We ran DD-RSH-CAM on a H interstitial in BaTi2O5 in No. 62 and found that its charge-state transition level (0/+) under the CBM is 1.70 eV, its charge-state transition level (-/0) referenced to the VBM is 5.88 eV and its charge-state transition level (-/0) under the CBM is 0.14 eV.
When CeGeOS2 in P21/m is calculated with r²SCAN, the distance to the convex hull is 46 meV/atom, the cohesive energy is 5.18 eV/atom, the electronic density of states at the Fermi level N(E_F) is 0.21 per eV per atom, the band value of the electronic specific heat coefficient is 2.45 mJ/(mol K²) and the density ρ is 5.30 g cm⁻³.
We ran r2SCAN+rVV10 shifted to the HSE06 gap on α-TcCl3 and found that its direct absorption coefficient at 589 nm is 2.1 per μm and its ideal solar cell efficiency for a 0.5 μm thick absorber with direct absorption only is 24.5 %.
We ran r²SCAN on Fe2RhPt in No. 123 and found that its electric field gradient V_zz at Pt is 5.77 ×10²¹ V/m² and its EFG asymmetry parameter η at the Pt site is 0.00.
We ran r2SCAN+U on MgMo2O4 in No. 227 and found that its 1D u_rms(Mg) at 298 K is 0.075 Å, its 1D u_rms(Mo) at 298 K is 0.065 Å and its 1D u_rms(O) at 298 K is 0.077 Å.
When Hg4BeSe5 in No. 82 is calculated with r2SCAN+rVV10, the electric field gradient V_zz at Hg is 7.80 ×10²¹ V/m², the EFG asymmetry parameter η at the Hg site is 0.48, the absolute value of eQV_zz/h at the mercury nucleus is 73.0 MHz, the frequency of the uppermost Hg NQR line is 37.9 MHz and the electric field gradient V_zz at Be is 0.017 ×10²¹ V/m².
When F replacing Se in Ta2Pt3Se8 in No. 55 (site 4h at 0.07 0.37 0.5) is calculated with HSE06, the charge-state transition level (0/+) referenced to the VBM is 0.71 eV, the charge-state transition level (0/+) under the CBM is 0.46 eV, the charge-state transition level (-/0) referenced to the VBM is 1.12 eV and the charge-state transition level (-/0) under the CBM is 0.05 eV.
When a Fe interstitial in B-Ta2O5 in No. 15 is calculated with HSE06 (remark: further charges may be stable), the charge-state transition level (3+/4+) referenced to the VBM is 0.26 eV, the charge-state transition level (2+/3+) referenced to the VBM is 2.53 eV, the charge-state transition level (2+/3+) under the CBM is 2.17 eV, the charge-state transition level (+/2+) referenced to the VBM is 4.04 eV and the charge-state transition level (+/2+) under the CBM is 0.66 eV.
When Sr2BiRuO6 in No. 14 is calculated with r2SCAN + SOC, the m_orb(Ru) for M ∥ [1 0 0.96] is -0.016 μ_B and the orbital magnetic moment of ruthenium with spins along the b axis is -0.014 μ_B.
We ran r²SCAN on SiC in No. 156 (remark: signs depend on the cell's orientation) and found that its Pockels coefficient r22 is 0.26 pm/V, its Pockels coefficient r13 is 0.25 pm/V and its Pockels coefficient r33 is -0.23 pm/V.
We ran r²SCAN on Fe61Nb15Si14B10 glass (remark: a learned potential made the glass; the density missed its lab check) and found that its modulus of elasticity in tension is 136.341 GPa, its mean coordination by solid-angle shells is 12.165 and its mean bond length by solid-angle shells is 2.591 Å.
We ran HSE06 on Ge replacing Ti in O66.67Ti33.33 glass (remark: this method failed its lab check; a learned potential made the glass; the carrier often lies away from the defect) and found that its SD of the (-1/-2) level above E_V over sites is 0.08 eV.
When the c-BN(100)/tetragonal AlGaAs2(001) [zincblende (100)] heterointerface is calculated with r2SCAN+rVV10 with HSE06 band edges, the valence band offset of the film with respect to the substrate is -2.34 eV and the conduction band offset of the film with respect to the substrate is 1.71 eV.
When Pt6AgIn8 in No. 148 is calculated with r²SCAN, the electric field gradient V_zz at Pt is 5.92 ×10²¹ V/m² and the EFG asymmetry parameter η at the Pt site is 0.70.
We ran GW (G0W0 from r2SCAN) on As2Te2S in No. 2 and found that its computed E_g is 0.88 eV.
We ran r2SCAN with HSE06 band edges on Fe replacing Mg in Mg2GaSbN4 in No. 31 and found that its charge-state transition level (0/+) under the CBM is 0.35 eV.
When Nb on V's site in VO(PO4) in P4/n (in the growth that favours it most) is calculated with r2SCAN+rVV10 with HSE06 band edges, the E_form (E_F at midgap) is 0.62 eV.
When Te76As16In8 glass is calculated with r2SCAN with HSE06's shift, the computed optical band gap E_g from the Tauc plot is 0.780 eV.
We ran r2SCAN + SOC on CrPdPt2 in P4/mmm and found that its magnetocrystalline anisotropy K is -1.23 MJ/m³ and its anisotropy energy E_ani is -0.45 meV per magnetic atom.
We ran r2SCAN+rVV10 on F-43m InP(100) on P-4m2 AlGaAs2(001) [zincblende (100)], fit 4 and found that its separation work is 2.49 J/m².
We ran DD-RSH-CAM on Gd on Ag's site in K3Ag3As2 in R-3m (remark: 4f levels left out) and found that its charge-state transition level (+/2+) referenced to the VBM is 0.47 eV, its charge-state transition level (+/2+) under the CBM is 1.58 eV, its charge-state transition level (0/+) referenced to the VBM is 1.26 eV and its charge-state transition level (0/+) under the CBM is 0.78 eV.
We ran r2SCAN+rVV10 and r2SCAN on Sr4Te3S in No. 13 and found that its polaron mass for holes is 0.79 m0.
We ran HSE06 on the cubic InP(100)/tetragonal MgSiAs2(001) heterointerface, coincidence cell 2 (remark: not checked against measurements) and found that its valence band offset of the film with respect to the substrate is -0.09 eV.
When Ti replacing Nb in Li4Ta3NbO12 in No. 146 (in the growth that favours it most) is calculated with r2SCAN with HSE06 band edges, the E_form (E_F at midgap) is 0.39 eV.
We ran r2SCAN with HSE06 band edges on O on N's site in Zr3N4 in Pnma (site 4c at 0.01 0.25 0.77, in equilibrium with the phases into which the crystal would decompose) (remark: further charges may be stable) and found that its formation energy at the VBM for charge state 0 is 0.54 eV.
When O replacing N in ZnBeSi2N4 in No. 82 (in the growth that favours it most) is calculated with r2SCAN with HSE06 band edges (remark: further charges may be stable), the E_form (E_F at midgap) is 0.69 eV.
We ran r2SCAN+rVV10 on KAgHgBr4 in No. 11 and found that its electric field gradient V_zz at Hg is -21.0 ×10²¹ V/m², its EFG asymmetry parameter η at the Hg site is 0.94, its absolute value of eQV_zz/h at the mercury nucleus is 196 MHz and its frequency of the uppermost Hg NQR line is 112 MHz.
We ran r²SCAN on Ca3Au2Ga in No. 123 and found that its electric field gradient V_zz at Au is -3.09 ×10²¹ V/m², its EFG asymmetry parameter η at the Au site is 0.00, its absolute value of eQV_zz/h at the gold nucleus is 40.9 MHz and its frequency of the uppermost Au NQR line is 20.5 MHz.
When Nb2Co2Pt in No. 127 is calculated with r²SCAN (remark: The state that began with all its spins parallel has moments of quite other sizes, and lies 11 meV per spin above this order in r2SCAN, which is far less than in the model. So its spins don't follow the model, and none of these values can be relied on), the mean spins by Hirshfeld partitioning (Co) is 0.69 μB.
We ran r2SCAN + SOC on YFe2Si2B in P4/mmm and found that its orbital magnetic moment of yttrium with spins along c is 0.004 μ_B, its orbital magnetic moment of iron with spins along c is 0.029 μ_B, its orbital magnetic moment of silicon with spins along c is -0.002 μ_B, its orbital moment μ_L of Y for spins parallel to the a axis is 0.009 μ_B and its orbital moment μ_L of Fe for spins parallel to the a axis is 0.046 μ_B.
We ran r2SCAN+U on NiP2O7 in No. 4 and found that its electron polaron mass is 1.3 m0.
We ran r2SCAN+rVV10 on a β-Mo2N(101)/monoclinic VS4(11-1) stack (remark: this method failed a lab check: work of separation) and found that its separation work is 3.24 J/m².